crystal, space group, case, functional, remark, top optical phonon [cm-1]
tetragonal AgCuSn, No. 139, -, GGA-PBEsol, without LO-TO splitting, 182
β-Al2TiO5, Cmcm, +1% uniaxial strain along [001], GGA-PBEsol, without LO-TO splitting, 867
orthorhombic Ta2WMoP4, No. 38, -, PET-OMat-S (machine-learned potential), without LO-TO splitting, 417
cubic Nb3W, No. 225, -, PET-MAD-S 1.6 (machine-learned potential), without LO-TO splitting, 194
hcp cadmium, No. 194, [11-20] axis strained uniaxially by -2.25%, GGA-PBEsol, without LO-TO splitting, 106
Ca2FeCo3Si2P2, C2, +1.2% biaxial strain in the (001) plane, PET-MAD-S 1.6 (machine-learned potential), without LO-TO splitting, 392
monoclinic Hg2MgZn3S6, No. 8, -, PET-OMat-S (machine-learned potential), without LO-TO splitting, 342
cubic MgTiRuIr, No. 216, under biaxial strain of +2% in the (111) plane, PET-MAD-S 1.6 (machine-learned potential), without LO-TO splitting, 335
NaLiSrSiO4, I-4, -, r²SCAN+D4, without LO-TO splitting, 880
monoclinic PtPdSe4, No. 14, -, r²SCAN+rVV10, without LO-TO splitting, 266
cubic TlZnF3, No. 221, -, GGA-PBEsol, without LO-TO splitting, 356
monoclinic CsAuO2, No. 12, -, SevenNet-0+D3(BJ) (machine-learned potential), without LO-TO splitting, 552